MgCrSnCl$_6$ in Cc / r2SCAN+U+rVV10 / net magnetization: 0.44 Bohr magnetons per atom